Simulation summary

compound & space group & method & magnetic moment [μ_B/atom] \\
\hline
ordered Mg$_{0.25}$Zn$_{0.75}$Te & P-43m, No. 215 & r²SCAN+rVV10 & 0.0 \\
As$_4$Si$_2$Sr$_3$ & C2/c, No. 15 & r²SCAN+rVV10 & 0.0 \\
C$_2$FY$_4$ & Imma, No. 74 & HSE06 & 0.0 \\
Ba$_2$SnTe$_3$ & C2/c, No. 15 & r²SCAN+rVV10 & 0.0 \\
Sc$_2$SeSi & R-3m, No. 166 & r²SCAN & 0.0 \\
CuGaSTe & I2$_1$2$_1$2$_1$, No. 24 & HSEsol & 0.0 \\
Ga$_2$O$_4$Pb & Ama2, No. 40 & r²SCAN+rVV10 & 0.0 \\
Y6MnBi2 & P-62m, hexagonal & r²SCAN & 0.1 \\
Ba7Mo4O19 & C2/m & HSE06 & 0.0 \\
BiI$_2$LaO$_2$ & Pmma, No. 51 & r²SCAN+D4 & 0.0 \\
Zr6CuBi2 & P-62m & r²SCAN & 0.0 \\
Ca$_3$PbSe$_4$ & Pmmm, No. 47 & r²SCAN & 0.0 \\
AgHgI$_4$Li & I-4, No. 82 & r²SCAN+rVV10 & 0.0 \\
MoSc$_2$ & Cmcm, No. 63 & r²SCAN & 0.0 \\
hcp Zn & - & vdW-DF-cx & 0.0 \\
La2NiN3 & Immm & r²SCAN & 0.2 \\